{"formula": "monoclinic Ga5BAs6", "sg": "Cm", "case": "neutral gallium vacancy (site 4 of 5), pure-element reservoirs, 72-atom supercell", "xc": "DFT (r2SCAN)", "remark": "doubtful", "formation energy E_f [eV]": 3.12}
{"formula": "calcium manganese iodide (Ca2MnI6)", "case": "tellurium substitutional on iodine in a sheet, 1 in every 24 substituted", "xc": "DFT (PBEsol)", "remark": "doubtful", "ionization potential (IP) [eV]": 5.70}
{"formula": "monoclinic yttrium scandium gallium nitride (YScGa2N4)", "sg": "P2/m", "case": "neutral nitrogen vacancy (next to 3 Ga, 1 Sc and 2 Y), pure-element reservoirs, 32-atom supercell", "xc": "MS-B86bl", "remark": "doubtful: it includes the strain energy of another functional's geometry", "formation energy E_f [eV]": 2.55}
{"formula": "tetragonal intermetallic NiCuIn4", "sg": "P4/mmm", "xc": "OFR2", "remark": "doubtful: it includes the strain energy of another functional's geometry", "ΔHf [eV atom⁻¹]": -0.14}
{"formula": "orthorhombic intermetallic RuFeIr4", "sg": "Pmmm", "case": "neutral iron vacancy, pure-element reservoirs, 36-atom supercell", "xc": "PET-OMat-S (machine-learned potential)", "formation energy E_f [eV]": 2.00}
{"formula": "tetragonal gallium niobium oxide (GaNbO4)", "sg": "I41md", "case": "(110) facet, 9.3 Å thick film", "xc": "SevenNet-l3i5 (machine-learned potential)", "surface energy σ [J m⁻²]": 0.72}
{"formula": "hexagonal zirconium titanium boride (ZrTiB4)", "sg": "P6/mmm", "case": "(11-20) facet, 6.2 Å thick film", "xc": "hybrid DFT (HSE06)", "workfunction [eV]": 4.29}
{"formula": "TiRu5Al4", "sg": "P4/mmm", "case": "(110) surface, 6.4 Å film", "xc": "DFT (r2SCAN)", "surface energy σ [J m⁻²]": 2.51}
{"formula": "rhombohedral intermetallic Nb2Cr3Co", "sg": "R-3m", "case": "neutral antisite chromium on the cobalt sublattice, 24 atoms/cell", "xc": "DFT (PBEsol)", "DOS within ~0.4 eV of EF [states/eV per atom]": 1.266}
{"formula": "tetragonal intermetallic CaPb", "sg": "P4/mmm", "xc": "DFT (r2SCAN)", "DOS within ~0.2 eV of EF [states/eV per atom]": 0.350}
{"formula": "orthorhombic intermetallic HfIn2 (010)", "sg": "Cmmm", "case": "6.7 Å thick film", "xc": "rMS-RPBEl", "workfunction [eV]": 3.88}
{"formula": "tetragonal Y4Mn3Re3Ni2Si8", "sg": "I-42m", "xc": "hybrid DFT (HSE06)", "DOS within ~0.4 eV of EF [states/eV per atom]": 0.347, "DOS spin polarization near EF [%]": -10.26, "highest spin magnetic moment among all atomic sites [μB]": 4.013, "formation energy referenced to the P-4m2 phases of Y2Mn3NiSi4 and Y2Re3NiSi4 [meV atom⁻¹]": -9.925}
{"formula": "Hf2CoCu", "sg": "P4/mmm", "xc": "DFT (PBEsol)", "DOS spin polarization near EF [%]": -4.21, "highest spin magnetic moment among all atomic sites [μB]": 0.357}
{"formula": "rhombohedral Sc8C3Se4O", "sg": "R-3m", "xc": "DFT (r2SCAN)", "DOS within ~0.4 eV of EF [states/eV per atom]": 0.284}
{"formula": "rhombohedral iridium aluminum fluoride (IrAlF6)", "sg": "R-3", "case": "(10-10) facet, 4.3 Å thick film", "xc": "HISS", "ionization potential (IP) [eV]": 9.37}
{"formula": "orthorhombic intermetallic Fe5Ir (100)", "sg": "Cmmm", "case": "6.1 Å thick film", "xc": "SevenNet-0 (machine-learned potential)", "surface energy σ [J m⁻²]": 1.83}